First-principles data

tetragonal FeNTi2 (space group No. 129) was studied in DFT (r2SCAN), where its largest local moment equals 2.54 μ_B, its saturation magnetisation μ_0M_s equals 0.15 T, its absolute spin polarisation at the Fermi level equals 8 % and its ferromagnetic stabilization energy relative to the lowest competing magnetic order equals 5 meV per magnetic atom.

Within DFT (r2SCAN), monoclinic Ge2IrO6 (space group No. 15) is found to have a largest local moment of 0.46 μ_B, a saturation magnetisation μ_0M_s of 0.00 T and a ferromagnetic stabilization energy relative to the lowest competing magnetic order of -1 meV per magnetic atom.

Within r2SCAN+U, hexagonal MnO (space group No. 194) is found to have a largest local moment of 4.24 μ_B, a saturation magnetisation μ_0M_s of 0.00 T and a ferromagnetic stabilization energy relative to the lowest competing magnetic order of -89 meV per magnetic atom. When MnO (Fm-3m) is measured, the ordered moment is 5 μB (for Mn, neutron diffraction).

orthorhombic LiY (space group No. 63) was studied in DFT (r2SCAN) (remark: the magnetic order is undecided), where its largest local moment equals 0.43 μ_B, its saturation magnetisation μ_0M_s equals 0.15 T, its absolute spin polarisation at the Fermi level equals 4 % and its ferromagnetic stabilization energy relative to the lowest competing magnetic order equals 1 meV per magnetic atom.

monoclinic CdCuO2 (space group No. 15) was studied in r2SCAN+U, where its largest local moment equals 0.67 μ_B, its saturation magnetisation μ_0M_s equals 0.00 T and its ferromagnetic stabilization energy relative to the lowest competing magnetic order equals -8 meV per magnetic atom.

Within r2SCAN+U, hexagonal FFeO (space group No. 187) is found to have a largest local moment of 3.84 μ_B, a saturation magnetisation μ_0M_s of 0.00 T and a ferromagnetic stabilization energy relative to the lowest competing magnetic order of -266.3 meV per magnetic atom. In the lab, FFeO (P42/mnm) shows an ordered moment of 4.8 μB (for Fe, 4.2 K).

Within DFT (r2SCAN), Ti4Fe3Cu (space group Im-3m) is found to have a largest local moment of 1.86 μ_B, a saturation magnetisation μ_0M_s of 0.04 T and an absolute spin polarisation at the Fermi level of 27 %.

Within DFT (r2SCAN), tetragonal Cr2Ga3Si (space group No. 123) is found to have a largest local moment of 2.59 μ_B, a saturation magnetisation μ_0M_s of 0.00 T, an absolute spin polarisation at the Fermi level of 0.00 % and a ferromagnetic stabilization energy relative to the lowest competing magnetic order of -35 meV per magnetic atom.

Within r2SCAN+U, triclinic Ag3NbNiO5 (space group No. 1) is found to have a largest local moment of 1.69 μ_B, a saturation magnetisation μ_0M_s of 0.00 T and a ferromagnetic stabilization energy relative to the lowest competing magnetic order of -2 meV per magnetic atom.

rhombohedral NiPt5Sr3 (space group No. 166) was studied in DFT (r2SCAN) (remark: the magnetic order is undecided), where its largest local moment equals 0.43 μ_B, its saturation magnetisation μ_0M_s equals 0.04 T, its absolute spin polarisation at the Fermi level equals 10 % and its ferromagnetic stabilization energy relative to the lowest competing magnetic order equals 0.0 meV per magnetic atom.

Within r2SCAN+rVV10, hexagonal Mo3Te5 (space group No. 194) is found to have a largest local moment of 0.51 μ_B, a saturation magnetisation μ_0M_s of 0.00 T, an absolute spin polarisation at the Fermi level of 0.00 % and a ferromagnetic stabilization energy relative to the lowest competing magnetic order of -6 meV per magnetic atom.

orthorhombic Cr2GeHfSe6 (space group No. 43) was studied in DFT (r2SCAN), where its largest local moment equals 2.95 μ_B, its saturation magnetisation μ_0M_s equals 0.30 T and its ferromagnetic stabilization energy relative to the lowest competing magnetic order equals 18 meV per magnetic atom.